Simulation summary

HSE06 ΔSCF on r2SCAN+rVV10 geometries run on anatase TiO2(001) hydroxylated to 4.7 terminal OH groups/nm², surface Ti atom (bonded to 5 O, and to C of the adsorbate; 1.5 Å below the adsorbate-free surface's top heavy atom) beside intact adsorbed 1,3-dimethylimidazol-2-ylidene, adsorbed at a surface density of 0.78 × 10¹⁴ per cm² (remark: the real surface's full reconstruction is left out; its calibration, in a metal, may not carry over; at best metastable, as a reacted form is lower; less sure for a transition metal in a compound) finished: core-level Ti 2p3/2 binding energy (from the vacuum level of the adsorbate-free surface, calibrated to one measured line) = 463.59 eV